First-principles data

According to r2SCAN+rVV10 with HSE06 band edges, Ag(100) [Fm-3m] on top of MnO2(100) [P4_2/mnm] (remark: this method failed a lab check: a barrier's change between two metals on one substrate) has an electron Schottky barrier of 0.464 eV and a hole Schottky barrier of 1.31 eV.
According to r2SCAN with HSE06 band edges, the NiGe/Si(110) interface has an electron Schottky barrier of 0.570 eV and a hole Schottky barrier of 0.549 eV.
At the r2SCAN+rVV10 with HSE06 band edges level, TiC(100) [Fm-3m] on top of Li3Sb(110) [Fm-3m], coincidence cell 2 (remark: this method failed a lab check: a barrier's change between two metals on one substrate) shows an electron Schottky barrier of 0.118 eV and a hole Schottky barrier of 0.911 eV.
According to r2SCAN+rVV10 with HSE06 band edges, Al(111) [Fm-3m] on top of MgCl2(0001) [P-3m1] (remark: this method failed a lab check: a barrier's change between two metals on one substrate) has an electron Schottky barrier of 1.89 eV and a hole Schottky barrier of 5.12 eV.